Computed values

With LDA, we obtain for the neutral tantalum vacancy (V_Ta) in hexagonal TaNbTe4 [P-6m2] (cell size N_atoms = 24) a density of states within about 0.4 eV of the Fermi level of 0.625 states/eV per atom. With PBE, we obtain for neutral antisite platinum on the ruthenium sublattice (Pt_Ru) in orthorhombic Ru2Pt [Immm] (cell size N_atoms = 27) a density of states within about 0.4 eV of the Fermi level of 0.955 states/eV per atom.